First-principles data

SCAN run on TaW5N6 [P3m1], O substituting for N (site 1 of 6), 16.7% O finished: DOS within ~0.4 eV of EF = 0.647 states/eV per atom
PBEsol run on TiNbNi₂Al₄ [Pmm2] finished: DOS within ~0.4 eV of EF = 0.758 states/eV per atom
PBEsol run on Fe₂Ni₃Zn [P4/mmm], Pt incorporated on the Ni sublattice (Pt_{Ni}) (site 2 of 4), 16.7% Pt finished: DOS within ~0.4 eV of EF = 0.712 states/eV per atom, spin polarisation near the Fermi level = -41.71 %, total spin magnetic moment of the cell = 13.16 Bohr magnetons, maximum local spin moment = 2.658 Bohr magnetons
PBEsol run on Ag3In4Sb [Pm], Pb substituting for Ag (next to 1 Ag and 6 In), 8.33% Pb finished: DOS within ~0.4 eV of EF = 0.365 states/eV per atom
LDA run on Nb₂VSn [Ama2] (remark: doubtful) finished: DOS within ~0.4 eV of EF = 1.147 states/eV per atom
r²SCAN run on TiN [Immm] finished: DOS within ~0.4 eV of EF = 0.401 states/eV per atom
r²SCAN run on Ta3NbC4 [I4/mmm] finished: DOS within ~0.4 eV of EF = 0.309 states/eV per atom
r2SCAN+rVV10 run on RuCo4Si10 [C2/m] finished: DOS within ~0.4 eV of EF = 0.372 states/eV per atom
WC run on HfTi₂NbN₄ [C2/m], Zr incorporated on the Hf sublattice (Zr_{Hf}), 25% Zr (remark: doubtful: a reported test of magnetic order or of stability may not show what is said of it) finished: DOS within ~0.4 eV of EF = 0.383 states/eV per atom
rev-vdW-DF2 run on CdI2-type iron dibromide, Ag incorporated on the Fe sublattice (Ag_{Fe}), 25% Ag finished: DOS within ~0.4 eV of EF = 0.854 states/eV per atom, spin polarisation near the Fermi level = -74.75 %, total spin magnetic moment of the cell = 13 Bohr magnetons, maximum local spin moment = 3.563 Bohr magnetons
LDA run on IrCu₆Al [R3̄m], Cd incorporated on the Al sublattice (Cd_{Al}), 1 in 4 finished: DOS within ~0.4 eV of EF = 0.482 states/eV per atom
vdW-DF-C09 run on Sn₃CGe₂ [P3m1], neutral vacancy on the Ge sublattice (V_{Ge}) (site 2 of 2), 24-atom cell finished: DOS within ~0.4 eV of EF = 0.311 states/eV per atom